Simulation summary

formula & case & theory & remark & result \\
\hline
1.3×10²¹ cm⁻³ Tl-doped SiC (polytype 4H, P63mc, C-site dopant fraction 2.78%) & uncharged dopants in a regular array, each on a hexagonal site next to 4 silicon atoms, r2SCAN lattice as before doping, 3m symmetry at the dopant, SOC ignored & LAK on r2SCAN geometries & not checked against measurements; another form is close in energy, and other methods may prefer it & calculated mean position of the lowest impurity band in the majority spin channel within the gap above E$_{VBM}$ 1.23 eV; calculated E$_{IB}$,bottom − E$_{V}$ for the lowest majority-spin impurity band in the gap 1.03 eV; calculated E$_{top}$ − E$_{VBM}$ of the lowest majority-spin in-gap impurity band 1.35 eV; occupation of the lowest in-gap majority-spin impurity band 100 %; share on Tl of the lowest majority-spin impurity band in the gap 33 %; thallium-neighbour weight of the lowest majority-spin impurity band in the gap 28 % \\
MgZnO$_{2}$ (Pmc21) with 6.25% of the Zn sites occupied by Mo (1.3×10²¹ cm⁻³) & ordered alloy, periodic array of neutral dopants, at the undoped r2SCAN lattice, site symmetry 1, no spin-orbit coupling & HSE06 on r2SCAN geometries & not checked against measurements; another form is close in energy, and other methods may prefer it & calculated mean position of the lowest impurity band in the majority spin channel within the gap above E$_{VBM}$ 2.22 eV; calculated E$_{IB}$,bottom − E$_{V}$ for the lowest majority-spin impurity band in the gap 2.13 eV; calculated E$_{top}$ − E$_{VBM}$ of the lowest majority-spin in-gap impurity band 2.31 eV; occupation of the lowest in-gap majority-spin impurity band 100 %; share on Mo of the lowest majority-spin impurity band in the gap 80 %; molybdenum-neighbour weight of the lowest majority-spin impurity band in the gap 15 % \\
Se-substituted β-Ga$_{2}$O$_{3}$ (C2/m, Se on Ga sites, Se/(Se+Ga) = 4.17 at.%, 1.6×10²¹ cm⁻³) & neutral dopant in a periodic supercell, site coordinated by 4 O, undoped r2SCAN lattice parameters, C$_{s}$ site symmetry, without SOC & LAK on r2SCAN geometries & not checked against measurements; another form is close in energy, and other methods may prefer it & calculated mean position of the lowest impurity band in the majority spin channel within the gap above E$_{VBM}$ 0.63 eV; calculated E$_{IB}$,bottom − E$_{V}$ for the lowest majority-spin impurity band in the gap 0.31 eV; calculated E$_{top}$ − E$_{VBM}$ of the lowest majority-spin in-gap impurity band 0.73 eV; occupation of the lowest in-gap majority-spin impurity band 100 %; share on Se of the lowest majority-spin impurity band in the gap 15 %; selenium-neighbour weight of the lowest majority-spin impurity band in the gap 65 % \\
3.0×10²¹ cm⁻³ Mn-doped SiC (polytype 4H, P63mc, C-site dopant fraction 6.25%) & neutral periodic dopants at a hexagonal site (4 Si neighbours), undoped r2SCAN lattice, m site symmetry, no spin-orbit & TASK on r2SCAN geometries & not checked against measurements; another form is close in energy, and other methods may prefer it & calculated mean position of the lowest impurity band in the majority spin channel within the gap above E$_{VBM}$ 0.23 eV; calculated E$_{IB}$,bottom − E$_{V}$ for the lowest majority-spin impurity band in the gap -0.03 eV; calculated E$_{top}$ − E$_{VBM}$ of the lowest majority-spin in-gap impurity band 0.54 eV; occupation of the lowest in-gap majority-spin impurity band 100 %; share on Mn of the lowest majority-spin impurity band in the gap 64 %; manganese-neighbour weight of the lowest majority-spin impurity band in the gap 12 % \\
MgZnO$_{2}$ (Pmc21) with 12.5% of the Zn sites occupied by W (2.6×10²¹ cm⁻³) & ordered alloy, neutral dopant supercell, cell not relaxed after doping (undoped r2SCAN lattice), m site, no spin-orbit & HSE06 on r2SCAN geometries & not checked against measurements; the host is distorted throughout the cell; another form is close in energy, and other methods may prefer it; the valence band edge is ill-defined & calculated mean position of the lowest impurity band in the majority spin channel within the gap above E$_{VBM}$ 2.17 eV; calculated E$_{IB}$,bottom − E$_{V}$ for the lowest majority-spin impurity band in the gap 1.65 eV; calculated E$_{top}$ − E$_{VBM}$ of the lowest majority-spin in-gap impurity band 2.32 eV; occupation of the lowest in-gap majority-spin impurity band 100 %; share on W of the lowest majority-spin impurity band in the gap 8 %; tungsten-neighbour weight of the lowest majority-spin impurity band in the gap 3 % \\
Te-substituted β-Ga$_{2}$O$_{3}$ (C2/m, Te on Ga sites, Te/(Te+Ga) = 4.17 at.%, 1.6×10²¹ cm⁻³) & neutral dopant in a periodic supercell, site coordinated by 6 O, undoped r2SCAN lattice parameters, C$_{s}$ site symmetry, without SOC & LAK on r2SCAN geometries & not checked against measurements; another form is close in energy, and other methods may prefer it & calculated mean position of the lowest impurity band in the majority spin channel within the gap above E$_{VBM}$ 1.00 eV; calculated E$_{IB}$,bottom − E$_{V}$ for the lowest majority-spin impurity band in the gap 0.73 eV; calculated E$_{top}$ − E$_{VBM}$ of the lowest majority-spin in-gap impurity band 1.08 eV; occupation of the lowest in-gap majority-spin impurity band 100 %; share on Te of the lowest majority-spin impurity band in the gap 23 %; tellurium-neighbour weight of the lowest majority-spin impurity band in the gap 62 % \\